First-principles data

Tl9Rb5 (space group P-62m) / r2SCAN / ⟨q_Bader⟩(Rb) 0.70 e / ⟨q_Bader⟩(Tl) -0.39 e
In4PdYb (space group Cmcm) / r2SCAN / N(E_F) 0.46 per eV per atom
InRu6Ta5 (space group P2/m) / r2SCAN / ⟨q_Bader⟩(Ta) 1.26 e / ⟨q_Bader⟩(Ru) -1.11 e / ⟨q_Bader⟩(In) 0.38 e
double perovskite BiYSr2O6 / r2SCAN / average volume per atom 14.8 A^3/atom
NiTlK2F6 (space group R-3) / r2SCAN+U / ⟨q_Bader⟩(K) 0.90 e / ⟨q_Bader⟩(Tl) 1.39 e / ⟨q_Bader⟩(Ni) 1.49 e / ⟨q_Bader⟩(F) -0.78 e
Ba6O5Se (space group C2/m) / r2SCAN / Ba 5p electron count per atom (filled states) 6.0 / occupied Ba 5p band center relative to the valence band maximum -11.31 eV / O 2p electron count per atom (filled states) 5.4 / occupied O 2p band center relative to the valence band maximum -0.92 eV / Se 4p electron count per atom (filled states) 5.5 / occupied Se 4p band center relative to the valence band maximum -0.79 eV
Ti3Ge (space group I4/mmm) / r2SCAN / volume scaling exponent of the magnetic moment 7.10 / bulk modulus −V(∂P/∂V) 120 GPa
C4H4BrN2NaO3 (space group C2/c) / r2SCAN+rVV10 / hole eff. mass (2° from [101]) 7.2 m_e / b-axis hole mass m_h,b 21 m_e
C20H24F6N6O2Si (space group P-1) / r2SCAN+rVV10 / C 2p electron count per atom (filled states) 2.7 / occupied C 2p band center relative to the valence band maximum -5.18 eV / O 2p electron count per atom (filled states) 5.0 / occupied O 2p band center relative to the valence band maximum -3.69 eV / F 2p electron count per atom (filled states) 5.7 / occupied F 2p band center relative to the valence band maximum -3.96 eV
Tl2Se5 (space group C2/m) / HSE06 / theoretical minimum direct band gap 0.83 eV / theoretical band gap with SOC 0.70 eV / theoretical direct band gap with SOC 0.77 eV
Sc2Se2S (space group C2/m) / r2SCAN / mean Sc Bader volume 10.5 Å³ / mean Se Bader volume 32.8 Å³ / mean S Bader volume 29.2 Å³
MnAcBaO4 (space group I4mm) / r2SCAN+U / ω_p 1.96 eV / rms band velocity at the Fermi level 4.19 ×10⁵ m/s / product of resistivity and mean free path 58.7 ×10⁻¹⁶ Ω m² / min. plasma freq. 0.42 eV / maximum plasma energy ħω_p 2.38 eV / ρ × λ (best axis) 40.0 ×10⁻¹⁶ Ω m²
BiNF3 (space group C2/c) / r2SCAN / F 2p electron count per atom (filled states) 5.6 / occupied F 2p band center relative to the valence band maximum -2.12 eV
Ni3La (space group R-3m) / r2SCAN / interband ε_2 at 0.5 eV 72 / interband ε_2 at 0.75 eV 50 / interband ε_2 at 1 eV 53 / interband ε_2 at 1.25 eV 40 / interband ε_2 at 1.5 eV 33 / interband ε_2 at 2 eV 26
NpSi3 (space group Pm-3m) / r2SCAN / Np 6d electron count per atom (filled states) 3.3 / centroid of the occupied Np 6d PDOS (E_F = 0) -4.58 eV / Np 5f electron count per atom (filled states) 4.3 / centroid of the occupied Np 5f PDOS (E_F = 0) -0.98 eV / Si 3p electron count per atom (filled states) 2.3 / centroid of the occupied Si 3p PDOS (E_F = 0) -3.72 eV
RhCa6Sb2 (space group P-62m) / r2SCAN+rVV10 / bulk modulus B 42 GPa